Simulation summary

compound  space group  case  theory  remark  result
an SnS-type monolayer of SnSe  -  at +4% biaxial strain, relaxed from a polar start  DFT-PBEsol  not checked against measurements  2D stress along the armchair axis (positive if tensile) 1.57 N/m; 2D stress along the zigzag axis (positive if tensile) 2.27 N/m
ZrCuSi2  P4/nmm  r2SCAN structure  hybrid DFT (HSE06)  -  mean Fermi velocity 6.98 ×10⁵ m/s
polar o-phase (Pca21) Hf$_{0.5}$Zr$_{0.5}$O$_{2}$(001) with IrAl(110) top and bottom contacts shorted together  -  8 cation planes thick, ordered alloy, CsCl-type IrAl strained to fit the film, abrupt single-domain model, polarization counted from cubic fluorite, polarized from bottom to top, with one O vacancy in the outermost layer at the bottom interface, one per 79 Å², neutral cell, planes counted from the interface that the polarization points away from  r2SCAN+rVV10  not checked against measurements  out-of-plane polar cation-anion offset in cation plane 2 0.28 Å; out-of-plane polar cation-anion offset in cation plane 3 0.30 Å; out-of-plane polar cation-anion offset in cation plane 4 0.30 Å; out-of-plane polar cation-anion offset in cation plane 5 0.30 Å; out-of-plane polar cation-anion offset in cation plane 6 0.31 Å; out-of-plane polar cation-anion offset in cation plane 7 0.32 Å
single Na adatom on a free-standing pristine hexagonal SiO$_{2}$ bilayer  -  -  rev-vdW-DF2 on r2SCAN+rVV10 geometries  not checked against measurements  barrier to pass through the sheet from where it lands 0.75 eV
amorphous mixed oxide of indium, gallium and zinc in the atomic proportions 2:1:1  -  O atom (neighbours Ga at 2.04 Å (which has 5 O), In at 2.16 Å (4 O), In at 2.17 Å (7 O), In at 2.32 Å (6 O); 2.62 Å from the defect) at an O vacancy (charge +1; the missing O was bonded to 3 In and 1 Zn; nearest metals In at 1.9 Å, Zn at 2.2 Å, In at 2.3 Å, In at 2.4 Å and Ga at 3.3 Å)  DFT (r2SCAN)  a learned potential made the glass; this form is never the stable one in HSE06  net s spin on the atom (in its PAW sphere) 0.009 electrons; net p spin on the atom (in its PAW sphere) 0.091 electrons
HfSiO4  I41/amd  P on Si's site, charge 0, spin 1/2, about C2 symmetry, nucleus: O with 1 Si at 1.63 Å and 2 Hf at 2.12 to 2.26 Å, 3.31 Å from the atom with the most spin, mean of 2 alike  hybrid DFT (HSE06)  this charge is never the stable one  isotropic ¹⁷O hyperfine coupling a -6.71 MHz; axial ¹⁷O hyperfine coupling b (A∥ = a + 2b) -0.97 MHz; quadrupole coupling eQVzz/h of ¹⁷O -2.70 MHz; field-gradient asymmetry η 0.89; net spin on the atom (in its Voronoi cell) 0.015 electrons; net s spin on the atom (in its PAW sphere) 0.001 electrons
zinc blende Ge$_{0.5}$Si$_{0.5}$  F$\bar{4}$3m, cubic  indium at the silicon position  r2SCAN with HSE06 band edges  this method missed its lab check  transition level above valence band (0/-1) 0.15 eV; transition level below conduction band (0/-1) 0.94 eV
non-crystalline HfO$_{2}$ carrying 6.7 OH per nm² of surface  -  intact adsorbed Hf(OMe)4, coverage 0.84 per nm²  r2SCAN on r2SCAN+rVV10 geometries  one small patch, and a learned potential made the glass  shift of the vacuum level by the adsorbate (relative to the adsorbate-free surface) -0.18 eV
non-crystalline SiO$_{2}$ carrying 4.1 OH per nm² of surface  -  N atom (in a molecule with no bond to the surface; bonded to H, C and N; donating an H bond to O) of intact adsorbed 1,2,4-triazole, coverage 0.69 per nm²  r2SCAN ΔSCF on r2SCAN+rVV10 geometries  its lab check passed, but had no case like this; one small patch, and a learned potential made the glass; the surface is metastable, as it has a lower form  core-level N 1s binding energy (from the vacuum level of the adsorbate-free surface, calibrated to one measured line) 407.38 eV
Si  -  magnesium substitutional, charge -1, spin 1/2, about C3v symmetry, nucleus: Si with 4 Si at 2.35 to 2.36 Å, 3.65 Å from the atom with the most spin, mean of 3 alike  hybrid DFT (HSE06)  -  net spin on the atom (in its Voronoi cell) 0.036 electrons; net s spin on the atom (in its PAW sphere) 0.003 electrons; net p spin on the atom (in its PAW sphere) 0.014 electrons; net d spin on the atom (in its PAW sphere) 0.001 electrons
vacant O site near the junction of Si$_{4}$O$_{5}$N$_{2}$ with the (001) surface of Si  -  3.4 Å into the amorphous Si4O5N2 from interface 2, at a site bonded to 2 Si  hybrid DFT (HSE06)  one site in one model; one charge is only metastable; this method missed its lab check; includes rebonding  mass-weighted displacement ΔQ between the charge states (+1/0) 11.1 amu^½ Å
gas-phase reaction Sn(NMe2)4 + H2S → Sn(NMe2)3(SH) + HNMe2  -  -  CCSD(T)//PBE0-D3(BJ)  not checked against measurements  reaction enthalpy at 298 K -58.0 kJ/mol
pristine Cu(111) surface  -  reaction SiMe3* → SiMe2* + Me* (further dissociation; following SiMe3(NMe2) → SiMe3* + NMe2*; the grafted Si is bonded to three Cu of the surface), 0.88 nm² cell  r2SCAN+rVV10  not checked against measurements  activation barrier 1.09 eV; reverse barrier 0.36 eV
dissociation step *RuO(CH$_{2}$CHCHCH$_{2}$) → *RuO + *CH$_{2}$CHCHCH$_{2}$ on the (10$\bar{1}$1) facet of Ru  -  -  RPBE//rev-vdW-DF2  -  activation barrier from the adsorbed reactant 1.15 eV
Zn-Hf co-doped wurtzite AlN with 16.7% Zn and 16.7% Hf on the cation sites  -  (0001) film at 0% biaxial strain, one quasi-random Al32Zn8Hf8N48 cell, single domain  DFT-PBEsol  not checked against measurements  piezoelectric constant e33 2.22 C/m²; piezoelectric constant e31 -0.68 C/m²; piezoelectric constant e15 -0.32 C/m²; piezoelectric constant e31,f of a clamped film -1.79 C/m²
atomic Cl adsorbed on fluorinated α-Al2O3(0001), with 15.3 bridging F per nm²  -  coverage 0.73 per nm²  rev-vdW-DF2//r2SCAN+rVV10  not checked against measurements  adsorption energy (negative if bound) -0.13 eV; adsorption energy (against half a free Cl2 molecule) 1.28 eV
gaseous HfCpMe3  -  name: (cyclopentadienyl)trimethylhafnium  binary-encounter-Bethe (BEB) theory on Hartree-Fock orbitals with an ωB97M-V threshold  not checked against measurements; Hartree-Fock's electronic state may differ from DFT's  peak total electron-impact ionization cross section 24.2 Å²; electron energy at the peak of the ionization cross section 72 eV
free-standing rutile (P42/mnm) GeO$_{2}$(001) slab with 7 cation layers  -  bare  one-shot HSE06 on r2SCAN+rVV10 orbitals and geometries  not checked against measurements; the k-mesh can miss a band edge  electron affinity (from the bulk band edge, mean of both faces) 4.46 eV
amorphous mixed oxide of indium, gallium and zinc in the atomic proportions 1:3:2  -  Zn atom (bonded to 4 O; 3.77 Å from the defect) at an O vacancy (charge 0; the missing O was bonded to 3 Ga; nearest metals Ga at 1.4 Å, Ga at 1.7 Å, Ga at 2.1 Å, Ga at 3.5 Å and Ga at 3.5 Å)  DFT (r2SCAN)  such values missed their lab check; a learned potential made the glass  quadrupole coupling C_Q of ⁶⁷Zn 27.6 MHz; field-gradient asymmetry η 0.73
aqueous oxidation of the Si-Si bond of SiH2-SiH2 in the ring SiH2(SiH2)3 (a cluster model of amorphous silicon) by peracetic acid  -  3 further explicit waters, etchant at 1 mol/L, an alternative to the lowest path found, one-step oxidation  PBE0-D3(BJ)/SMD//B3LYP-D4  this method missed its lab check  Gibbs energy barrier at 25 °C (largest rise from the reactants or any minimum reached first) 81.3 kJ/mol
zinc blende AlP  F$\bar{4}$3m, cubic  tin at the aluminum position, charge +1, no free-carrier scattering  PBEsol (partly with r2SCAN force constants) + T-matrix and Boltzmann transport  the same calculation in r2SCAN missed its lab check on dopants that give free carriers; the defect's scattering is probably a little low  threshold defect concentration (lowering the lattice thermal conductivity at 300 K by 10%) 2.8e+18 cm⁻³; threshold defect concentration (lowering the lattice thermal conductivity at 300 K by 50%) 8.4e+19 cm⁻³
OH⁻-mediated Si–Ge bond scission in the SiGe model cluster SiH(OH)$_{2}$-GeH$_{3}$ in water  -  3 further explicit waters, etchant at 1 mol/L, associative path  ωB97M-V/SMD//B3LYP-D4  this method missed its lab check  electronic energy of the reactant complex relative to the separated reactants -85.8 kJ/mol; electronic energy of the first transition state relative to the separated reactants (Si-O forms) -36.9 kJ/mol; electronic energy of the first intermediate relative to the separated reactants (adduct) -72.3 kJ/mol; electronic energy of the second transition state relative to the separated reactants (Si-Ge breaks) -70.9 kJ/mol; electronic energy of the second intermediate relative to the separated reactants (with the bond broken and a new group on the center) -123.8 kJ/mol; electronic energy of the third transition state relative to the separated reactants (H transfer) -82.2 kJ/mol
4H-SiC  -  titanium at the silicon position, 4H polytype, charge -1, spin 1/2, on the quasi-cubic site of Si, about C1 symmetry, nucleus: C with 3 Si at 1.84 to 1.85 Å and 1 Ti at 2.12 Å, 2.12 Å from the atom with the most spin  r2SCAN on HSE06 geometries  not fully relaxed; sensitive to the k-mesh; in a test radical the isotropic part was over 25% off the all-electron value  isotropic ¹³C hyperfine coupling a -12.0 MHz; axial ¹³C hyperfine coupling b (A∥ = a + 2b) -0.74 MHz
gas-phase dissociation Ge(iPr)Cl3 → GeCl3 + iPr  -  -  B2GP-PLYP-D3(BJ)//ωB97X-D3(BJ)  not checked against measurements  bond dissociation energy at 0 K 3.19 eV
Ga1 In1 O4 Zn1  P2/m, monoclinic  gallium vacancy, with its cations ordered, in its lowest form at each charge  hybrid DFT (HSE06)  a doubtful state; an unsure charge correction; not checked against measurements  pressure coefficient of the transition level's height above the valence band (0/-3) -1 meV/GPa; pressure coefficient of the transition level's depth below the conduction band (0/-3) 24 meV/GPa
gaseous NC4H8  -  name: the neutral radical of the pyrrolidino ligand  B2GP-PLYP-D3(BJ)//ωB97X-D3(BJ)  not checked against measurements  vertical ionization energy 9.05 eV; adiabatic ionization energy (the cation is rearranged) 5.18 eV; vertical electron affinity 0.07 eV; anion vertical detachment energy 0.79 eV
[CoF$_{5}$(OH)]³⁻ in aqueous solution  -  octahedral, quintet  B3LYP-D4/C-PCM with no outer waters  a species may have a lower form  shortest bond length from Co to F 1.934 Å; longest bond length from Co to F 2.017 Å; bond length from Co to hydroxide 1.929 Å
layer of adsorbed NH$_{2}$ on Ni/Si-terminated NiSi(010) (lattice parameters b < a < c)  -  1.16 nm² cell  rev-vdW-DF2  at best metastable in rev-vdW-DF2; lies above a mixture of thinner and denser layers in rev-vdW-DF2  work function (8.7 per nm²) 2.98 eV; mean Bader charge per adsorbate (8.7 per nm²) -0.68 e
O–Ag pair (neutral atoms, isolated)  -  lowest electronic state found, head-on collision, by centre-of-mass energy  scalar-relativistic PBE0  not checked against measurements  distance of closest approach (at 1 eV) 1.541 Å; distance of closest approach (at 3 eV) 1.456 Å; distance of closest approach (at 10 eV) 1.295 Å; distance of closest approach (at 30 eV) 1.101 Å; distance of closest approach (at 100 eV) 0.861 Å; distance of closest approach (at 300 eV) 0.654 Å
F/O/Mo(110) (21.5 F nm⁻² adsorbed after ½ ML O in threefold hollows with 2×1 order)  -  1.12 nm² cell  RPBE//r2SCAN+rVV10  a rebuilt layer, which a real surface needn't reach; r2SCAN+rVV10 missed its lab check on level shifts  work function 6.36 eV; change in work function from the unmodified surface 1.46 eV
the aqueous cleavage of the Si-N bond of Si(NH2)-NH at a corner of the cage Si4(NH)6, whose other corners bear H (a cluster model of silicon nitride) by HF with H3O⁺  -  3 further explicit waters, etchant at 1 mol/L, its parts already together, direct path with no adduct  LC-ωPBE-D3(BJ)/SMD//B3LYP-D4  this method missed its lab check; the change with temperature is unreliable; ωB97M-V's Si-N barriers are far below those from measured etch rates  log10 of the Eyring rate per bond in s⁻¹ (80 °C, 1 mol/L of preassociated etchant) 10.4
amorphous mixed oxide of indium, gallium and zinc in the atomic proportions 1:1:2  -  O atom (neighbours Zn at 1.90 Å (which has 4 O), Zn at 1.91 Å (4 O), Zn at 1.97 Å (4 O); 3.0 Å from the defect) at an O vacancy holding one H (charge -1; as H on metal; the missing O was bonded to 2 Ga and 1 Zn; nearest metals Ga at 1.6 Å, Zn at 2.0 Å, In at 3.0 Å, Zn at 3.2 Å and Zn at 3.4 Å)  DFT (r2SCAN)  such values missed their lab check; a learned potential made the glass; it may ionize in a larger cell; metals trap two of the electrons, and in HSE06 such forms are almost never as stable as charge +1; includes a lasting rearrangement of the glass  quadrupole coupling C_Q of ¹⁷O 4.67 MHz; field-gradient asymmetry η 0.37